Computed values

Q: What does HSE06 give for a neutral O vacancy (next to 3 Mg and 3 V) in Mg2VO3 [C2/m] (48-atom cell, from the pure elements) (remark: doubtful: it includes the strain energy of another functional's geometry)?
A: The defect formation energy is 6.20 eV.

Task: estimate the PBEsol result for Al substituting for Ge (next to 2 Ge and 2 Sn) in Sn5Ge5Si2 [Pm] (1 in 10).
Answer: energy of substitution 0.19 eV

Q: What does r2SCAN give for substitutional Ga on the Si site (site 3 of 3) in GeSiCSn [Cm] (16.7% Ga doping)?
A: The length of lattice vector a is 18.92 angstrom, the b is 3.708 angstrom, the c-axis length is 6.541 angstrom, the average distance from the impurity site to the 2 nearest atoms is 2.028 angstrom and the atomic volume change ΔΩ/Ω_0 is 0.899 %.

Task: estimate the HSE06 result for the (101) surface plane of intermetallic AuCu8 [I4/mmm] (d_slab = 9.9 Å).
Answer: work function 4.26 eV

Task: estimate the r2SCAN result for intermetallic FePd3 [C2/m].
Answer: length of lattice vector a 5.475 angstrom, b 5.475 angstrom and c-axis length 8.154 angstrom

Task: estimate the PBEsol result for the (11-20) surface of Y4N3 [R-3m] (8.6 Å film).
Answer: surface energy γ 1.91 J m-2

Task: estimate the HSE06 result for the (010) surface plane of lanthanum cobalt chloride La4CoCl5 [C2/m] (d_slab = 8.7 Å).
Answer: computed direct band gap 0.605 eV

Q: What does HSE06 give for the (110) surface plane of intermetallic ScHf4Zn5 [P4/mmm] (d_slab = 6.9 Å)?
A: The computed band gap E_g is 0.00 eV.

Q: What does HSE03 give for intermetallic Mo2Rh3Co3 [P-6m2]?
A: The density of states within about 0.4 eV of the Fermi energy is 0.496 states/eV per atom, the DOS spin polarization near E_F is -3.63 % and the maximum site-projected spin moment is 1.945 μ_B.

Task: estimate the r2SCAN+SOC result for intermetallic Rh3Pt [P63/mmc].
Answer: computed band gap E_g 0.00 eV

Task: estimate the r2SCAN result for the (100) surface of V7Sn [I4/mmm] (10.6 Å film).
Answer: density of states within about 0.2 eV of the Fermi energy 1.290 states/eV per atom

Task: estimate the PBEsol result for intermetallic Au8AgZn6 [R-3].
Answer: K_0 113 GPa

Q: What does HSE12s give for the (100) surface plane of yttrium scandium aluminum nitride Y2Sc2AlN5 [C2/m] (d_slab = 4.7 Å)?
A: The work function is 3.33 eV.

Q: What does HSE06 give for a (001) film of intermetallic Co3PtNi2 (~10 Å thick, outermost Co replaced by Cu) (remark: doubtful: the run may have ended in a false, metastable or unconverged electronic or spin state)?
A: The total magnetic moment per atom is 1.03 μ_B/atom.

Task: estimate the HSE06 result for substitutional vanadium on the Nb site in niobium nickel silicide Nb2NiSi2 [Immm] (12.5% V doping).
Answer: density of states within about 0.4 eV of the Fermi energy 0.246 states/eV per atom

Task: estimate the PBEsol result for a neutral Fe vacancy (next to 4 Fe and 4 Mn) in intermetallic MnFe2Al [F-43m] (32 atoms per supercell, pure elements as reference) (remark: doubtful).
Answer: defect formation energy 2.91 eV